compound	case	theory	remark	¹⁷O quadrupolar coupling constant C_Q [MHz]
non-crystalline InGaZnO₄ formed by cooling at 270 kelvin per picosecond	O atom (bonded to 1 In, 1 Ga and 2 Zn at 1.89 to 2.35 Å), pristine structure from quench run 2	HSE06 on r2SCAN geometries	such values missed their lab check; a learned potential made the glass	3.73